{"compound": "monoclinic SnPt3S8", "space_group": "C2/m", "method": "vdW-DF", "calculated energy band gap [eV]": 0.86}
{"compound": "InGaMgS4", "space_group": "R3m", "method": "hybrid DFT (HSE06)", "calculated energy band gap [eV]": 1.75}